Calculated properties

We ran r2SCAN+rVV10 on the (114) surface of MgBeTe2 (space group I-42d) and found that its surface energy γ is 0.65 J/m2.
When the (102) surface of Cu3BSe4 (space group I-42m) is calculated with r²SCAN, the surface energy γ is 0.44 J/m2.
When Nb15OsB16(111) (space group #35) is calculated with r²SCAN, the surface energy γ is 3.29 J/m2.
When BiScS2(100) (space group #11) is calculated with r2SCAN+rVV10, the surface energy γ is 0.52 J/m2.
When PrSnGe(111) (space group #63) is calculated with r2SCAN+rVV10, the surface energy γ is 0.87 J/m2.
When Al4SbP3(124) (space group #38) is calculated with r2SCAN+rVV10, the surface energy γ is 0.93 J/m2.
We ran r2SCAN+rVV10 on Na6LiBa2(010) (space group #12) and found that its surface energy γ is 0.33 J/m2.
We ran r²SCAN on the (010) surface of Sc5TeSe5 (space group C2/m) and found that its surface energy γ is 0.37 J/m2.
We ran r²SCAN on Ho3Er3MnBi2(11-21) (space group #189) and found that its surface energy γ is 1.07 J/m2.
When Au8Zn2Sb(0001) (space group #167) is calculated with r²SCAN, the surface energy γ is 0.66 J/m2.
When the (102) surface of Ac2BiO2 (space group I4/mmm) is calculated with r²SCAN, the surface energy γ is 0.70 J/m2.
We ran r²SCAN on ScZr2Co(010) (space group #62) (non-spin-polarized) and found that its surface energy γ is 1.75 J/m2.
When the (131) surface of Nb2VC2 (space group C2/c) is calculated with r²SCAN, the surface energy γ is 2.18 J/m2.
When Y8NbPd7Bi8(100) (space group #216) is calculated with r²SCAN, the surface energy γ is 1.01 J/m2.
We ran r2SCAN+rVV10 on the (31-2) surface of Ag5Cd3 (space group C2/m) and found that its surface energy γ is 1.04 J/m2.
We ran r²SCAN on LiBC4N4(110) (space group #215) and found that its surface energy γ is 0.24 J/m2.
We ran r2SCAN+rVV10 on the (01-11) surface of Cs2HfF6 (space group P-3m1) and found that its surface energy γ is 0.27 J/m2.
When Ti4N(100) (space group #12) is calculated with r²SCAN, the surface energy γ is 2.53 J/m2.
We ran r2SCAN+rVV10 on Cu2HgSnTe4(121) (space group #82) and found that its surface energy γ is 0.49 J/m2.
When ThAl12(111) (space group #139) is calculated with r²SCAN, the surface energy γ is 1.02 J/m2.
We ran r2SCAN+rVV10 on CuCd2InSe4(102) (space group #121) and found that its surface energy γ is 0.53 J/m2.
When Fe8PdGa7Te8O48(001) (space group #5) is calculated with r²SCAN, the surface energy γ is 0.92 J/m2.
When Ag2HgGeSe2S2(100) (space group #5) is calculated with r²SCAN (remark: may be polar), the surface energy γ is 0.79 J/m2.
We ran r²SCAN on Ga5Ge(131) (space group #65) and found that its surface energy γ is 0.27 J/m2.
We ran r²SCAN on HfCuGeAs(112) (space group #129) and found that its surface energy γ is 1.23 J/m2.
We ran r²SCAN on Hf5Te(001) (space group #12) and found that its surface energy γ is 1.07 J/m2.
We ran r2SCAN+rVV10 on RbNa2Bi(101) (space group #59) and found that its surface energy γ is 0.32 J/m2.
We ran r²SCAN on the (110) surface of Ta2Fe7 (space group Fmmm) and found that its surface energy γ is 2.69 J/m2.
We ran r2SCAN+U on Y16Mo15SbO48(01-1) (space group #2) and found that its surface energy γ is 1.53 J/m2.
When Ni5S8(311) (space group #216) (non-spin-polarized) is calculated with r2SCAN+rVV10, the surface energy γ is 0.77 J/m2.
We ran r²SCAN on Pb2TeS(10-17) (space group #166) and found that its surface energy γ is 0.28 J/m2.
We ran r²SCAN on V4W3(110) (space group #139) and found that its surface energy γ is 3.03 J/m2.